Simulation summary

reaction Ru(chd)(CO)2* → Ru(CO)2* + chd* on Al/Ru-terminated RuAl(110), chd: 1,3-cyclohexadiene | r2SCAN+rVV10//rev-vdW-DF2 (remark: this method puts whole depositions too far uphill; the slab's lower magnetic state isn't used) | ΔE_r (each adsorbed species calculated separately): -0.15 eV
amorphous In-Ga-Zn oxide (In:Ga:Zn = 5:1:6), O atom (bonded to 2 In, 1 Ga and 1 Zn; 2.67 Å from the defect) at an O vacancy holding one H (charge -1; as H on metal; the missing O was bonded to 2 In and 1 Ga; nearest metals Ga at 1.6 Å, In at 1.7 Å, In at 2.4 Å, Zn at 3.3 Å and Zn at 3.7 Å) | DFT-r2SCAN (remark: such values missed their lab check; a learned potential made the glass; it may ionize in a larger cell; metals trap two of the electrons, and in HSE06 such forms are almost never as stable as charge +1) | ¹⁷O C_Q: 3.06 MHz | quadrupole asymmetry parameter η: 0.34
gas-phase ion-pair formation e⁻ + Ti(CH2Ph)Cl3 → Ti(CH2Ph)Cl2⁺ (rearranged) + Cl⁻ + e⁻ | r2SCAN-D4//ωB97X-D3(BJ) (remark: not checked against measurements) | minimum energy thermochemically required for the reaction at 0 K: 7.13 eV
a-In–Ga–Zn–O with cation ratio In:Ga:Zn = 1:2:1, O atom (bonded to 2 Ga and 1 Zn at 1.88 to 2.01 Å), quenched sample no. 8, free of defects | DFT-r2SCAN (remark: such values missed their lab check; a learned potential made the glass) | ¹⁷O C_Q: 4.90 MHz | quadrupole asymmetry parameter η: 0.85
amorphous In-Zn oxide (In:Zn = 1:5), O atom (neighbours Zn at 1.91 Å (which has 4 O), Zn at 1.96 Å (4 O), Zn at 2.01 Å (4 O), Zn at 2.24 Å (4 O)), defect-free, quenched sample 4, 1 eV broadening, energy scale calibrated to ZnO's measured peak | r2SCAN with half a core hole (remark: such values missed their lab check; a learned potential made the glass) | oxygen K-edge XAS onset (0.25 Mb cross-section threshold): 531.48 eV | O K-edge XAS intensity-weighted average energy (IWAE, 528–548 eV): 538.60 eV | O K-edge NEXAFS peak position (1st of 3): 537.2 eV | photon energy of O K-edge absorption peak 2 of 3: 542.8 eV | energy position of peak 3 of 3 in the O K-edge absorption spectrum: 546.8 eV
CF₂O* on Ir(100) | rev-vdW-DF2 | shortest O-Ir distance (adsorbate O, surface Ir): 2.02 angstrom | shortest C-Ir distance (adsorbate C, surface Ir): 2.11 angstrom | internal O-C bond length of the adsorbate: 1.34 angstrom | internal C-F bond length of the adsorbate: 1.38 angstrom
α-aluminum oxide (R3̄c), Ca_Al-Zr_Al complex, charge +1, spin 1/2, about C1 symmetry, nucleus: O with 4 Al at 1.86 to 1.98 Å, 2.61 Å from the atom with the most spin | DFT-HSE06 | ¹⁷O principal hyperfine coupling constant (smallest in magnitude): 1.11 MHz | intermediate-magnitude principal value of the ¹⁷O hyperfine tensor: 1.14 MHz | oxygen-17 hyperfine interaction tensor eigenvalue farthest from zero: -11.8 MHz | core correction A_1c to the ¹⁷O Fermi-contact hyperfine coupling: 3.37 MHz
CuCl(110) facet, reaction Cu* + Cl* + NMe3(g) → Cu vacancy + CuCl(NMe3)(g) at a top Cu atom (originally bonded to 3 Cl), 1.60 nm² supercell | ωB97M-V//r2SCAN+rVV10 (remark: not checked against measurements; the whole slab distorted, so it may not be the real surface) | energy change of the overall reaction per etched atom: 0.88 eV